DFT results

When the reaction Al(CH3CH(CH2)CH3)3Cl* + TaCl4* → Al(CH3CH(CH2)CH3)2Cl* + Ta(CH3CH(CH2)CH3)Cl4* on Al-terminated Al3Ta(110) is calculated with rev-vdW-DF2 (remark: the surface itself rearranges), the Al-C distance in the transition state (breaking bond) is 2.32 Å, the C-Ta distance in the transition state (forming bond) is 2.52 Å, the magnitude of the transition state's imaginary frequency (rigid slab) is 318 cm-1, the net Bader charge on the adsorbate in the transition state is -2.61 e and the zero-point correction to the forward barrier is 0.06 eV.

When SiF3I adsorbed on Ni-terminated δ-Ni2Si(100) (axes b < a < c) is calculated with optB88-vdW//rev-vdW-DF2 (remark: the same calculation in rev-vdW-DF2 missed its lab check on binding energies), the harmonic free energy of adsorption at 10 Pa (200 °C) is 0.40 eV, the harmonic free energy of adsorption at 10 Pa (300 °C) is 0.64 eV and the harmonic free energy of adsorption at 10 Pa (400 °C) is 0.88 eV.